Simulation summary

formula & space group & functional & result \\
\hline
CoAgSnGe2 & P-421m & r²SCAN & formation energy 0.16 eV/atom \\
SrHgPb & P6$_3$mc & r²SCAN & computed band gap 0.00 eV \\